formula	case	functional	remark	energy relative to the bulk monoclinic (P21/c) phase and free H2O at 0 K [meV per cation]	energy of the crystal that it was cut from relative to the bulk monoclinic (P21/c) phase [meV per cation]
a free-standing (110) film of 6 cation layers cut from tetragonal (P42/nmc) ZrO2	indexed on a 3.6 × 3.6 × 5.2 Å cell, with 4 H2O taken up on each face per 26 Å² cell	LDA on r2SCAN+rVV10 geometries	not checked against measurements	-452.7	54.7